Calculations on anatase hafnium(IV) oxide with SevenNet-0+D3(BJ) (machine-learned potential) yield a wavenumber of the lowest-lying optical phonon at the Brillouin zone centre (negative if imaginary) of 105.9 cm⁻¹. With PET-OMat-S (machine-learned potential), we obtain for CoW₇ (Im3̄m) a wavenumber of the lowest-lying optical phonon at the Brillouin zone centre (negative if imaginary) of 88.37 cm⁻¹. Calculations on Bi₂SiZn (P4/mmm) with MACE-MPA-0 (machine-learned potential) yield a wavenumber of the lowest-lying optical phonon at the Brillouin zone centre (negative if imaginary) of 27.84 cm⁻¹. With MACE-MPA-0 (machine-learned potential), we obtain for ZnLu2O4 (I4/mmm) a wavenumber of the lowest-lying optical phonon at the Brillouin zone centre (negative if imaginary) of -171.4 cm⁻¹. Calculations on a two-dimensional (2D) nanosheet of boron nitride (BN) with PBEsol+D3(BJ) yield a wavenumber of the lowest-lying optical phonon at the Brillouin zone centre (negative if imaginary) of 799.2 cm⁻¹. Calculations on Al₂O₆SrTi (P4/mmm) with GGA-PBEsol yield a wavenumber of the lowest-lying optical phonon at the Brillouin zone centre (negative if imaginary) of -397.8 cm⁻¹. Calculations on Al₃Cd (P6̄m2) with GGA-PBEsol yield a wavenumber of the lowest-lying optical phonon at the Brillouin zone centre (negative if imaginary) of 57.76 cm⁻¹. Calculations on ordered CaS₀.₅Te₀.₅ (P6̄m2) with GGA-PBEsol yield a wavenumber of the lowest-lying optical phonon at the Brillouin zone centre (negative if imaginary) of 68.59 cm⁻¹.